Calculated properties

With r2SCAN meta-GGA, we obtain for Ti5Pd4Zn in Pmmm, No. 47 a formation energy of -0.48 eV per atom. Calculations on Ca2MgCr2O8·2H2O in P-1, No. 2 with HSE06 hybrid DFT yield a computed least direct gap of 2.43 eV. With r²SCAN+rVV10 shifted to the HSE06 gap, we obtain for (NH4)2SnP4O13 in P-1, No. 2 an onset of direct absorption at 1 per μm of 6.57 eV, a computed onset above band gap of 0.27 eV, an onset of direct absorption at 10 per μm of 7.26 eV, a direct absorption at 589 nm of 0.00 per μm and an efficiency of an ideal solar cell 0.5 μm thick by direct absorption of 0.0 %. Calculations on YAuSb in P3m1, No. 156 with r²SCAN+rVV10 yield an electrons per atom (filled shells, Sb 5p) of 3.8 and a band centre from the Fermi level (filled shells, Sb 5p) of -3.46 eV. With r2SCAN meta-GGA, we obtain for Pd2Au8In in C2/m, No. 12 an absorption of a small sphere in water (400 to 700 nm) of 25 μm²/μm³ and an absorption of a small sphere in water (700 to 1350 nm) of 4.3 μm²/μm³. With r2SCAN meta-GGA, we obtain for Sc2Ti3Ga4 in P21/c, No. 14 a resistivity times mean free path along worst axis of 37.7 ×10⁻¹⁶ Ω m² and a spin polarisation of current of 29 %. With r2SCAN meta-GGA, we obtain for RhPt6Cu2 in P42/mnm, No. 136 a resistivity times mean free path along worst axis of 13.7 ×10⁻¹⁶ Ω m². Calculations on Fr2YInCl6 in Fm-3m, No. 225 with r²SCAN+rVV10 shifted to the HSE06 gap yield an onset of direct absorption at 10 per μm of 4.37 eV, a direct absorption at 589 nm of 0.00 per μm and an efficiency of an ideal solar cell 0.5 μm thick by direct absorption of 0.0 %. Calculations on ordered Sr0.5Ca0.5AlSi in P-3m1, No. 164 with r2SCAN meta-GGA yield a wavelength (dip in reflectance) of 740 nm and a reflectance (dip in reflectance) of 21 %. With r²SCAN+U+rVV10, we obtain for vanadium(IV) oxybromide in Immm, No. 71 a bulk over shear modulus of 1.45, a longitudinal sound speed of 4.42 km/s, a transverse sound speed of 2.65 km/s, a mean sound speed of 2.93 km/s, a Debye temperature of 317 K and a minimum lattice thermal conductivity of 0.71 W/(m K). With r2SCAN meta-GGA, we obtain for Sc3Cu2Zn3 in P-62m, No. 189 a shear modulus of 38.3 GPa, a Young's modulus of 100 GPa, a Poisson ratio of 0.31, a density of 5.54 g/cm³, a hydrostatic bulk modulus of 87.7 GPa and a universal anisotropy index of 0.33. Calculations on AgPdSe2 in R-3m, No. 166 with r2SCAN meta-GGA yield a width of hyperbolic range of 0.00 eV and a mean interband ε2 from 800 to 2500 nm of 42.